Relaxed structures from a DFT study of C on O's site next to Y on Zr's site in HfZrO4 (Pc); polar orthorhombic phase, Hf and Zr in alternate (001) planes, on the O site with 2 Hf and 2 Zr at a mean 2.19 Å

They can include metastable forms, forms that only their symmetry keeps from distorting, and reference structures, such as a clean host or a free molecule. Many lattices were held, and may come from another functional. Learned potentials proposed many of the starting structures, and made any amorphous part.

A supercell with the defect (1 C, 24 Hf, 95 O, 1 Y and 23 Zr atoms, charge +2, net moment 1 μB), relaxed in HSE06:
144
Lattice="-5.2731 -10.1022 5.0861 -5.25 5.0511 -10.1482 5.2808 -5.0511 -10.1641" pbc="T T T"
Zr -0.114 -1.175 -17.753
O -1.354 -4.858 -16.482
O -1.384 0.199 -16.493
O -0.702 -2.189 -15.95
Hf -2.398 -6.226 -15.229
Hf 0.196 -3.877 -15.24
Hf -2.431 -1.176 -15.231
O -3.809 -5.324 -13.972
O -1.176 -4.862 -13.953
O -3.852 -0.037 -14.04
O -1.186 0.178 -13.966
O -4.476 -3.013 -13.508
O -4.546 -7.927 -13.355
O -1.885 -7.243 -13.426
O 0.708 -2.889 -13.439
O -1.94 -2.152 -13.422
Zr -5.401 -6.196 -12.682
Zr -0.146 -6.229 -12.67
Zr -2.773 -3.899 -12.713
Zr 2.46 -3.846 -12.695
Zr -0.148 -1.203 -12.698
Zr -2.72 1.156 -12.651
Zr -2.751 -8.904 -12.649
O -4.034 -10.282 -11.397
O -1.414 -9.936 -11.396
O -4.003 -5.231 -11.398
O 1.24 -5.232 -11.423
O -1.391 -4.861 -11.371
O 3.871 -4.832 -11.415
O -1.381 0.185 -11.423
O -3.944 -0.062 -11.346
O -3.425 -2.772 -10.965
O -3.394 2.316 -10.957
O -0.727 -7.253 -10.869
O -5.978 -7.215 -10.856
O 1.911 -2.854 -10.876
O -0.724 -2.198 -10.868
O -3.341 -7.912 -10.839
O -6.026 -2.25 -10.668
Hf -2.462 -11.291 -10.153
Hf -5.089 -8.912 -10.152
Hf 0.136 -8.928 -10.111
Hf -2.445 -6.229 -10.128
Hf 2.825 -6.212 -10.132
Hf -5.049 -3.901 -10.104
Hf 0.183 -3.881 -10.139
Hf -2.443 -1.179 -10.142
Hf -5.083 1.214 -10.14
O -3.845 -10.303 -8.893
O -1.214 -9.938 -8.887
O -3.812 -5.233 -8.861
O 1.454 -5.217 -8.922
O -6.466 -4.876 -8.872
O 4.096 -4.877 -8.902
O -3.829 -0.174 -8.871
O -6.449 0.197 -8.866
O -1.192 0.184 -8.905
O -1.183 -4.879 -8.823
O -1.922 -12.292 -8.355
O -7.286 -7.235 -8.36
O 3.357 -7.226 -8.368
O -1.919 -2.186 -8.36
O -4.534 2.21 -8.38
O -4.59 -7.928 -8.344
O 0.704 -7.937 -8.341
O -1.932 -7.25 -8.338
O -4.524 -2.889 -8.313
O 0.72 -2.884 -8.327
O -7.21 -2.139 -8.249
Zr 2.537 -3.871 -7.674
Zr -0.144 -11.291 -7.61
Zr -2.797 -8.962 -7.644
Zr 2.501 -8.922 -7.614
Zr -0.153 -6.29 -7.606
Zr -5.431 -6.247 -7.592
Zr -2.769 -3.862 -7.568
Zr -8.02 -3.839 -7.564
Zr -5.399 -1.186 -7.609
Zr -0.128 -1.172 -7.637
Zr -2.785 1.194 -7.627
O 1.254 -10.295 -6.351
O -1.416 -9.933 -6.359
O 1.284 -5.279 -6.422
O -1.388 0.212 -6.359
O -4.046 -10.301 -6.338
O -4.046 -5.248 -6.316
O -9.298 -5.138 -6.267
O -6.668 -4.867 -6.309
O -4.011 -0.183 -6.337
O -1.383 -4.883 -6.185
O -3.384 -7.943 -5.851
O 1.936 -2.818 -5.854
O -0.708 -2.161 -5.856
O -0.707 -12.278 -5.792
O 1.927 -7.903 -5.83
O -6.003 -7.273 -5.817
O -0.73 -7.274 -5.809
O -8.599 -2.834 -5.755
O -3.321 -2.837 -5.792
O -5.941 -2.197 -5.775
O -3.367 2.192 -5.816
Hf 0.292 -3.86 -5.314
Hf -2.454 -1.115 -5.163
Hf -2.449 -11.266 -5.082
Hf -5.096 -8.951 -5.084
Hf 0.211 -8.954 -5.099
Hf -2.515 -6.352 -5.12
Hf 0.21 -13.888 -4.993
Hf -7.691 -6.209 -5.04
Hf -5.034 -3.854 -5.034
O -3.826 -10.266 -3.813
O -1.211 -9.905 -3.828
O -9.051 -5.205 -3.776
O -3.682 -5.176 -3.799
O -6.38 -4.889 -3.784
O -3.8 -0.208 -3.817
O -1.217 0.155 -3.812
C -0.904 -3.373 -3.458
O -1.793 -2.313 -3.358
O -1.9 -12.281 -3.303
O -4.531 -7.886 -3.331
O -7.176 -7.237 -3.277
O -1.922 -7.15 -3.329
O 0.371 -2.882 -3.238
O -4.521 -2.841 -3.238
Zr -2.775 -8.878 -2.554
Zr -5.423 -6.268 -2.504
Y -0.018 -6.368 -2.381
Zr -0.113 -0.949 -2.414
Zr -2.897 -3.906 -2.344
O -4.024 -10.26 -1.258
O -1.394 -9.885 -1.271
O -4.097 -5.228 -1.219
O -1.448 -4.907 -1.214
O -3.389 -7.878 -0.752
O -0.771 -2.185 -0.78
O -6.009 -7.264 -0.723
O -3.406 -2.835 -0.661
Hf -2.438 -11.234 -0.012
Hf -5.079 -8.919 0.007
Hf -2.458 -6.246 0.061
O -3.847 -10.295 1.3
O -3.856 -5.229 1.28
O -4.567 -7.94 1.811
